DFT results

At the r²SCAN level, the point defect Sb$_{\mathrm{Zn}}$ (next to 4 Te) in Zn$_{5}$SSe$_{2}$Te$_{2}$ [I$\bar{4}$m2, tetragonal] (1/15 substitution) shows a lattice constant a of 4.113 Å, a lattice constant c of 29.62 Å, a mean distance from the doped site to its 4 nearest neighbours of 2.961 Å and a change in volume per atom of 3.208 %.

According to r²SCAN, ZrTiSn intermetallic [P4/nmm, tetragonal] has a lattice constant a of 4.027 Å, a lattice constant c of 7.754 Å, a density of 6.808 g/cm³, a mean distance to the nearest neighbour of 2.881 Å and a shortest distance between two atoms of 2.848 Å.

According to r²SCAN, W$_{3}$Cr intermetallic [Fm$\bar{3}$m, cubic] has a lattice constant a of 6.201 Å, a density of 16.81 g/cm³, a mean distance to the nearest neighbour of 2.685 Å and a shortest distance between two atoms of 2.685 Å.

At the r²SCAN level, the point defect Os$_{\mathrm{Fe}}$ in HfCrFeAl intermetallic [F$\bar{4}$3m, cubic] (1/8 substitution) (remark: doubtful) shows a lattice constant a of 6.191 Å, a mean distance from the doped site to its 8 nearest neighbours of 2.711 Å and a change in volume per atom of 0.852 %.